| Crystal | Symmetry | Theory | Remark | Result |
|---|---|---|---|---|
| monoclinic MgSi$_2$O$_5$ | P2/c, No. 13 | DFT (r2SCAN) | - | static dielectric constant 4 |
| orthorhombic KAlSb$_4$ (103) surface | Pnma, No. 62 | r2SCAN+rVV10 | perhaps lowered by a distortion | surface energy 0.6 J/m2 |
| tetragonal Pb$_3$BiTe$_2$ | I4/mmm, No. 139 | r2SCAN+rVV10 | - | ratio of the second-greatest to the greatest of the three principal plasma energies 1; share of sunlight that a flat surface absorbs 34 %; plasmonic quality −ε1/ε2 at 350 nm 1.77; reflectance at 350 nm 76 %; contrast of the reflectance between polarisations at 350 nm 1 points |
| Zn12GaAl3Sb8Te10 | P1 | G0W0 from r2SCAN (with r2SCAN's spin-orbit coupling added) | - | computed least direct gap by G0W0 with spin-orbit coupling 1.78 eV; computed excess of the least direct gap over the band gap by G0W0 with spin-orbit coupling 0.07 eV |